Computed values

r²SCAN predicts that TaW (Fd-3m) has a calculated bandgap energy of 0.00 eV.

r²SCAN gives Mn2Ru(CN)6 (#162) a B0 of 70 GPa.

r²SCAN+rVV10 gives chalcopyrite CdGeAs2 a ΔHf of -0.13 eV atom⁻¹. When it is measured, the formation enthalpy is -64.8 kJ/mol.

r²SCAN predicts that BeGe3O7 (#63) has a mean atomic volume of 9.8 Å³/atom.

r²SCAN+rVV10 predicts that Pd3P4S2 (#14) has a mean atomic volume of 17.7 Å³/atom.

r²SCAN+rVV10 gives the (0 1 1) surface of (C2H6)(CH4)(HCl)2(PCl2F) (#1) a specific surface energy of 0.07 J/m^2.

r²SCANh gives NaNbO2 (#194) (remark: without LO-TO splitting) a top zone-centre optical mode of 712 cm⁻¹.

r²SCAN+rVV10 predicts that PbHgTi2O6 (#137) has a mean atomic volume of 11.7 Å³/atom.

r²SCAN gives ZnMnS2 (#115) an average sound velocity vm of 2.90 km s⁻¹, a longitudinal sound velocity along the fastest direction of 5.55 km s⁻¹, a slowest speed of sound in any crystal direction of 2.02 km s⁻¹, a characteristic acoustic impedance of the polycrystalline material of 19.6 MRayl and an amorphous limit of the lattice thermal conductivity at 300 K from the Cahill model of 0.71 W m-1 K-1.

an index that was given by hand gives Bi2O2S (#58) (gap: HSE06, wavelength: 248, period: 100, width: 30, height: 150) (remark: with an index that was given by hand) an optical transmission through the wire-grid polarizer (WGP) at 248 nm of 41 %, a refractive index n of the film at 248 nm of 2.78 and a thin-film extinction coefficient (k) at λ = 248 nm of 1.60.

r²SCAN+U gives the (01-15) surface of PbBiFeTiO6 (R3) a specific surface energy of 0.90 J/m^2.

r²SCAN+rVV10 predicts that the rock-salt MgSe(1 0 0) surface (#225) has an ionization energy of 5.53 eV.

r²SCAN+rVV10 predicts that Y4SbTe3 (Pm-3m) has a calculated bandgap energy of 0.00 eV.

r²SCAN+U predicts that K3MoO4 (#11) (remark: the magnetic order is undecided) has a maximum local magnetic moment of 0.40 μB, a volume magnetization μ0M of 0.07 T and an energy of the lowest non-ferromagnetic order relative to the ferromagnetic state of 0.0 meV per magnetic atom.

r²SCAN+U+rVV10 predicts that NiGaAlO4 (P4122) has a mean atomic volume of 9.6 Å³/atom.

r²SCAN gives InGa4AlN6 (Pmm2) a mean atomic volume of 11.8 Å³/atom.